Calculated properties

We ran r2SCAN+rVV10 shifted to the HSE06 gap on Sr3AsBrCl2 [#123] and found that its calculated onset above band gap is 0.09 eV, its onset of direct absorption at 10 per μm is 2.80 eV, its direct absorption at 589 nm is 0.00 per μm and its efficiency of an ideal solar cell 0.5 μm thick by direct absorption is 15.1 %. We ran r2SCAN + SOC on LiCl3 [#11] and found that its valence spin splitting is 0.00 meV, its valence spin splitting coefficient α is 0.00 eV Å, its conduction spin splitting is 0.00 meV and its conduction spin splitting coefficient α is 0.00 eV Å.